First-principles data

[transition-state theory on r²SCAN+rVV10] amorphous HfO2 with 6.7 OH/nm², reaction O-H* + HfCp(OMe)3 → O-Hf(OMe)3* + CpH (HfCp(OMe)3 = (cyclopentadienyl)trimethoxohafnium) at a full inhibitor layer of (dimethylamino)trimethylsilane (bound by SiMe3(NMe2) + H* → SiC3H9* + C2H7N; 2.5 per nm²), less one molecule per cell,, 1.19 nm² surface unit cell, gas-phase pressure of 10 Pa (remark: not checked against measurements; one patch of a glass that a learned potential made; with estimated vibrations): Arrhenius activation energy Ea with the adsorbed state as initial state, T = 250 °C = 0.89 eV, log10 of the pre-exponential factor for the reaction from the adsorbed state in s⁻¹ at 250 °C = 12.1, log10 of the surface reaction rate constant relative to the adsorbed state, k in s⁻¹, T = 250 °C = 3.5, decadic logarithm of the reverse reaction rate constant, k in s⁻¹, at 250 °C = -2.4, lg of the reactive collision probability at the surface at 250 °C = -4.5
[transition-state theory on r²SCAN+rVV10] bare TiN(100) slab, reaction Ru(EtCp)(NC4H4) → C11H12NRu* + H* (by C-H scission, on the surface's metal atoms; Ru(EtCp)(NC4H4) = (ethylcyclopentadienyl)(pyrrolyl)ruthenium) at a full inhibitor layer of butanethiol (bound by BuSH → C4H9S* + ½ H2; 5.6 per nm²), less one molecule per cell,, 1.78 nm² surface unit cell, gas-phase pressure of 10 Pa (remark: not checked against measurements; from a constrained structure, not a true saddle; the reference layer relaxed to a lower form; with estimated vibrations): Arrhenius activation energy Ea with the adsorbed state as initial state, T = 250 °C = 4.43 eV, log10 of the pre-exponential factor for the reaction from the adsorbed state in s⁻¹ at 250 °C = 13.1, log10 of the surface reaction rate constant relative to the adsorbed state, k in s⁻¹, T = 250 °C = -29.6, lg of the reactive collision probability at the surface at 250 °C = -43.2
[transition-state theory on optB88-vdW//r²SCAN+rVV10] Cu (111), bare, reaction [C2H4S2]H* + Ru(EtCp)2 → [C2H4S2]Ru(EtCp)* + EtCpH (Ru(EtCp)2 = bis(ethylcyclopentadienyl)ruthenium) at a full inhibitor layer of 1,2-ethanedithiol (bound by ethanedithiol → C2H5S2* + ½ H2; 6.1 per nm²), less one molecule per cell,, 1.48 nm² surface unit cell, gas-phase pressure of 10 Pa (remark: not checked against measurements; a higher saddle may lie on the way; an unconfirmed saddle; the reference layer relaxed to a lower form; with estimated vibrations): Arrhenius activation energy Ea with the adsorbed state as initial state, T = 250 °C = 1.11 eV, log10 of the surface reaction rate constant relative to the adsorbed state, k in s⁻¹, T = 250 °C = 3.2, decadic logarithm of the reverse reaction rate constant, k in s⁻¹, at 250 °C = 3.1, log10 of the forward rate per site in s⁻¹ at 250 °C, ignoring the reverse reaction = -1.9
[transition-state theory on r²SCAN+rVV10] amorphous SiO2 with 4.1 OH/nm², reaction [C4H12NSi]* + CoCp(CO)2 → [C4H12NSi]Co(C5H5)(CO)* + CO (CoCp(CO)2 = dicarbonyl(cyclopentadienyl)cobalt) at a full inhibitor layer of bis(dimethylamino)dimethylsilane (bound by SiMe2(NMe2)2 + H* → SiC4H12N* + C2H7N; 2.1 per nm²), 1.45 nm² surface unit cell, gas-phase pressure of 10 Pa (remark: not checked against measurements; one patch of a glass that a learned potential made; the slab has a lower form; with estimated vibrations): Arrhenius activation energy Ea with the adsorbed state as initial state, T = 250 °C = 2.00 eV, log10 of the pre-exponential factor for the reaction from the adsorbed state in s⁻¹ at 250 °C = 12.8, log10 of the surface reaction rate constant relative to the adsorbed state, k in s⁻¹, T = 250 °C = -6.5, decadic logarithm of the reverse reaction rate constant, k in s⁻¹, at 250 °C = 11.9, Arrhenius activation energy for desorption of the gaseous product at 250 °C = 0.20 eV, log10 of the attempt frequency for desorption of the volatile product in s⁻¹ at 250 °C = 14.8
[transition-state theory on r²SCAN+rVV10] bare W(110), reaction SiH3(NSi2H6) → SiH2(NSi2H6)* + H* at a full inhibitor layer of butanethiol (bound by BuSH → C4H9S* + ½ H2; 6.1 per nm²), less one molecule per cell,, 1.48 nm² cell, gas at 10 Pa (remark: not checked against measurements; from a constrained structure, not a true saddle; other bonds change too; the reference layer relaxed to a lower form; the top may be a constrained point on the way into the layer; with estimated vibrations): Arrhenius activation energy Ea with the adsorbed state as initial state, T = 250 °C = 0.41 eV, log10 of the pre-exponential factor for the reaction from the adsorbed state in s⁻¹ at 250 °C = 12.1, log10 of the surface reaction rate constant relative to the adsorbed state, k in s⁻¹, T = 250 °C = 8.1, decadic logarithm of the reverse reaction rate constant, k in s⁻¹, at 250 °C = -5.3, lg of the reactive collision probability at the surface at 250 °C = -5.2
[transition-state theory on optB88-vdW//r²SCAN+rVV10] Ru (0001), bare, reaction CH3S* + H2 → MeSH + H* at a full inhibitor layer of methanethiol (bound by MeSH → CH3S* + ½ H2; 6.3 per nm²), 1.57 nm² surface unit cell, gas-phase pressure of 10 Pa (remark: r2SCAN+rVV10 missed its lab check on layers' densities and losses): Arrhenius activation energy Ea with the adsorbed state as initial state, T = 250 °C = 0.83 eV, log10 of the surface reaction rate constant relative to the adsorbed state, k in s⁻¹, T = 250 °C = 4.6, decadic logarithm of the reverse reaction rate constant, k in s⁻¹, at 250 °C = 12.2, Arrhenius activation energy for desorption of the gaseous product at 250 °C = 0.85 eV, log10 of the desorption rate constant of the gaseous product in s⁻¹ at 250 °C = 9.0, lg of the reactive collision probability at the surface at 250 °C = -13.2